DFT (PBE) gives the α′-Ag<sub>3</sub>In (111) surface (Pm-3m) (4.9 Å slab) a work function of 4.2 eV.
r²SCAN+D3(BJ)-ATM predicts that TaNbWS<sub>6</sub> (tantalum niobium tungsten sulfide) (Cm) (remark: doubtful: the average over energy may be far from the value at the Fermi level itself, and can even change the other way) has a near-Fermi-level density of states (DOS, window half-width ≈ 0.4 eV) of 0.321 states/eV per atom.
DFT (PBE) gives the (100) facet of TaVN<sub>2</sub> (tantalum vanadium nitride) (Imm2) (8.5 Å slab) a work function of 3.9 eV.
PW91 predicts that a neutral silicon vacancy (V<sub>Si</sub>) (site 14 of 15) in GeSi<sub>15</sub> (Cm) (48-atom simulation cell, Si-rich chemical potentials) (remark: doubtful: it includes the strain energy of another functional's geometry) has a formation enthalpy of 2.5 eV.